Formula  Space group  Theory  Bulk modulus [GPa]
Mg₂SnGeN₄  Pc, No. 7  r2SCAN meta-GGA  146
SrIn₂P₂  P6₃/mmc, No. 194  r2SCAN+rVV10  59
GaGeSe  R3̄m, No. 166  r2SCAN+rVV10  39
LiCrPO₄  P2₁/m, No. 11  r2SCAN+U  81